Calculated properties

Sr2Ni6Sn [C2/m] (+1% uniaxial strain along [100], other dimensions held) was studied in PBEsol, where its mean density of states in a window of roughly ±0.2 eV centred on EF equals 0.896 states/eV per atom, its E(ε) − E(0) equals 0.727 meV/atom and its uniaxial stress σ (positive in tension) equals 1.268 GPa. PtRh3Ca2 [R-3m] (under 5 GPa) was studied in HSE06, where its mean density of states in a window of roughly ±0.2 eV centred on EF equals 0.367 states/eV per atom. Within MACE-MPA-0 (machine-learned potential), ZrSc2Ca3O9 [P-3m1] is found to have a volume per atom of 14 Å³/atom. MnIr4CuGe2 [P4/mmm] was studied in r2SCAN (remark: not the ground state), where its calculated density equals 15.65 g/cm3, its mean nearest-neighbour distance equals 2.607 Å, its a-axis length equals 4.272 Å, its length of lattice vector c equals 6.004 Å and its Ge-site bond length averaged over the 8 nearest neighbours equals 2.611 Å.